First-principles data

monoclinic potassium magnesium niobium oxide K2Mg2Nb4O13 in C2/m by DFT (r2SCAN) → magnitude of the Mg quadrupole coupling constant 5.28 MHz, highest-frequency Mg NQR line 1.46 MHz